Simulation summary

BaAu$_3$GaS$_4$ in P2$_1$/c
functional: r2SCAN
net moment: 0.00 μB/atom

SrCuMn$_2$O$_5$ in P2$_1$/m
functional: r2SCAN+U
net moment: 0.00 μB/atom

Sc$_7$Pd$_3$H$_8$ in P6$_3$mc
functional: r2SCAN
net moment: 0.00 μB/atom

Mn3Ir13 in R-3m
functional: r2SCAN
net moment: 0.00 μB/atom

ZnSc$_2$Se$_4$ spinel
functional: r2SCAN+rVV10
net moment: 0.00 μB/atom

Cu2MoO3 in P3
functional: r2SCAN
net moment: 0.00 μB/atom

Sc3Co2Pd4Sn3 in I4/mmm
functional: LDA
net moment: 0.00 μB/atom

CrTi$_2$N$_3$ in Immm
functional: r2SCAN
remark: the magnetic order is undecided
net moment: 0.33 μB/atom

MnRhZrO5 in R3m
functional: r2SCAN+U
remark: the magnetic order is undecided
net moment: 0.56 μB/atom

magnesium dimolybdate (MgMo$_2$O$_7$) in P2$_1$/c
functional: r2SCAN+rVV10
net moment: 0.00 μB/atom

MgMn$_2$ZnGe$_2$ in P4mm
functional: r2SCAN
net moment: 0.00 μB/atom

LaZrO2 in C2/m
functional: r2SCAN
remark: the magnetic order is undecided
net moment: 0.03 μB/atom

MnBe$_2$ in P6$_3$/mmc
functional: r2SCAN
net moment: 0.00 μB/atom

LaO$_2$ in C2/m
functional: r2SCAN
remark: the magnetic order is undecided
net moment: 0.11 μB/atom

Cu$_{22}$BeAl$_4$ in F$\bar{4}$3m
functional: r2SCAN
net moment: 0.00 μB/atom

Ta$_3$Ir$_3$Bi$_2$ in P2$_1$/c
functional: r2SCAN+rVV10
net moment: 0.00 μB/atom

Ti3Fe5Co4Si4 in Fm-3m
functional: r2SCAN
net moment: 0.00 μB/atom

Cu2ZrO5 in Fdd2
functional: r2SCAN
net moment: 0.00 μB/atom

Fe$_5$O$_8$ in Pmna
functional: r2SCAN+U
net moment: 0.31 μB/atom

Zn$_2$O in Cmc2$_1$
functional: r2SCAN
net moment: 0.00 μB/atom

Mg$_3$V$_7$Si$_5$O$_{20}$ in C2/m
functional: r2SCAN+U
net moment: 0.00 μB/atom

baria (BaO) in P4$_2$/mmc
functional: r2SCAN
net moment: 0.00 μB/atom

CuGaP in P-3m1
functional: r2SCAN+rVV10
net moment: 0.00 μB/atom

KBa$_2$Be$_2$(BC$_4$O$_{12}$)(CO$_3$)$_2$ in I$\bar{4}$2d
functional: HSE06
net moment: 0.00 μB/atom